Calculated properties

DFT (r2SCAN) run on AgPd₅Sc₃ [P6₃/mcm, hexagonal] finished: cell volume per atom = 16.9 Å³/atom
DFT (r2SCAN) run on Ga₃NiCo [P2/m, monoclinic] finished: electric field gradient (EFG) V_zz at cobalt nuclei = -1.42 ×10²¹ V/m², η_Q(Co) = 0.86, Co quadrupolar coupling constant C_Q (absolute value) = 14.4 MHz, highest-frequency Co NQR line = 2.85 MHz, electric field gradient (EFG) V_zz at nickel nuclei = -2.14 ×10²¹ V/m², η_Q(Ni) = 0.37